With r2SCAN+rVV10//rev-vdW-DF2, we obtain for CH3CH2OH* → CH3CH2O* + H* on Ru(0001) already carrying 4.9 × 10¹⁴ C2H5/cm² (slab cell with a surface area of 1.02 nm²) (remark: the same calculation in rev-vdW-DF2 missed its lab check on clean surfaces' barriers; the layer has a lower arrangement that the search missed; the layer rearranges into a lower form than its reference; the search may have missed a lower arrangement of the layer; any barrier to entering the layer is left out) a transition-state energy relative to the gas-phase reactant of -0.30 eV.
Calculations on the gas-phase abstraction Rh(cod)Cp + F → Rh(cyclo[CH2CH2CHCHCH2CHCHCH])Cp + HF (cod: 1,5-cyclooctadiene) with ωB97M-V//ωB97X-D3(BJ) yield a quantum tunnelling correction factor at 100 °C from the Eckart model for the highest transition state of 1, a quantum tunnelling correction factor at 200 °C from the Eckart model for the highest transition state of 1, a quantum tunnelling correction factor at 300 °C from the Eckart model for the highest transition state of 1 and a quantum tunnelling correction factor at 400 °C from the Eckart model for the highest transition state of 1.